First-principles data

NiPS (space group #29) was studied in r2SCAN meta-GGA, where its average DOS within approximately ±0.4 eV of the Fermi level equals 0.570 states/eV per atom. The neutral platinum vacancy ($\mathrm{V_{Pt}}$) (8-fold site) in yttrium hafnium platinum silicide Y$_{2}$HfPt$_{3}$Si$_{4}$ (space group #115) (supercell size: 30 atoms) was studied in r2SCAN meta-GGA, where its average DOS within approximately ±0.4 eV of the Fermi level equals 0.334 states/eV per atom. Within HSE06 hybrid DFT, I substituting for Te (4-fold site) in Sc4GeTe4 (space group C2/m) (1 in 24) is found to have an average DOS within approximately ±0.4 eV of the Fermi level of 0.114 states/eV per atom. The neutral silicon vacancy ($\mathrm{V_{Si}}$) in tantalum niobium silicide TaNb$_{2}$Si$_{2}$ (space group #127) (supercell size: 30 atoms) was studied in r2SCAN meta-GGA, where its average displacement of first-nearest-neighbor atoms away from the defect site equals -0.018 Å and its max. displacement of host atoms equals 0.149 Å. The neutral scandium vacancy ($\mathrm{V_{Sc}}$) in ordered Sc$_{0.4}$Al$_{0.6}$N (space group #44) (supercell size: 50 atoms) was studied in DFT (PBEsol), where its total magnetic moment per cell equals 1 Bohr magnetons and its max. atomic spin moment m$_{s}$ equals 0.559 Bohr magnetons. A germanium atom occupying a silicon lattice site ($\mathrm{Ge_{Si}}$) (5-fold site) in strontium palladium silicide SrPdSi$_{3}$ (space group #107) (1/27 substitution) was studied in r2SCAN meta-GGA (remark: doubtful: the k-mesh, or the interpolation on it, may be too coarse), where its c equals 10.07 Å. Within M06-SX, ZrNi$_{2}$Al$_{5}$ intermetallic (space group #139) is found to have an average DOS within approximately ±0.4 eV of the Fermi level of 0.186 states/eV per atom. Within PBEsol+D3(BJ), an iodine atom occupying a selenium lattice site ($\mathrm{I_{Se}}$) in Bi$_{3}$SbSeTe$_{5}$ (space group #160) (1/4 substitution) (remark: doubtful: it includes the strain energy of another functional's geometry) is found to have an energy of substitution of 0.1 eV. Within r2SCAN meta-GGA, PtAu$_{15}$ intermetallic (space group #187) is found to have an a-axis lattice constant of 5.724 Å and a c of 9.827 Å. Within DFT (PBEsol), a manganese atom occupying a copper lattice site ($\mathrm{Mn_{Cu}}$) in chalcopyrite AlCuTe$_{2}$ (1/8 substitution) is found to have a total magnetic moment per cell of 4.07 Bohr magnetons and a max. atomic spin moment m$_{s}$ of 3.695 Bohr magnetons. Within PET-OMat-S (machine-learned potential), a cadmium atom occupying a magnesium lattice site ($\mathrm{Cd_{Mg}}$) in Mg$_{2}$AuAg intermetallic (space group #123) (1/16 substitution) is found to have an energy of substitution of 0.5 eV. Within HSE06 hybrid DFT, an indium atom occupying a silicon lattice site ($\mathrm{In_{Si}}$) (next to 4 Ge) in Ge$_{8}$Si$_{3}$Sn$_{3}$ (space group #1) (1/6 substitution) is found to have an energy of substitution of 0.3 eV.